## YCo2P2 (space group P-3m1, no. 164), V_P (q = 0) defect, 30-atom cell, from the pure elements
PBEsol results
E_form: 4.45 eV

## Ge3SiO8 (space group C2, no. 5), Si_Ge (q = 0) defect (site 1 of 2), 24-atom cell, from the pure elements
MACE-MPA-0+D3(BJ) (machine-learned potential) results
E_form: -3.43 eV